- Mo(110) (clean), band of the antisymmetric deformation of CH3 bonded to C (4 modes per cell) at the reacting site after the step Ru(dmbd)(CO)3 → Ru(dmbd)(CO)2* + CO* (dmbd = 2,3-dimethylbutadiene), slab model with a cell area of 1.1 nm²: DFT (PBEsol) (remark: not checked against measurements; the product may have lower forms) infrared intensity per cell for polarization perpendicular to the surface 12 km/mol
- the aqueous cleavage of the Si-H bond of Si(OSiH3)(SiH3)2-H (a cluster model of silicon's native oxide) by NH2O⁻, 3 further explicit waters, etchant at 1 mol/L, associative path: r2SCAN-D4/SMD//B3LYP-D4 (remark: this method missed its lab check) ΔG at 25 °C from the separated reactants to the first transition state (Si–O bond formation with hydrogen transfer) 12.8 kJ mol⁻¹, free energy ΔG of the reaction intermediate referenced to infinitely separated reactants (adduct, 25 °C) -19.9 kJ mol⁻¹, Gibbs energy change from the separated reactants to transition state 2 (Si–H bond scission accompanied by hydrogen transfer) at 25 °C 37.0 kJ mol⁻¹, relative free energy of the product complex (PC) at 25 °C, with the sum of the isolated reactants set to zero -77.5 kJ mol⁻¹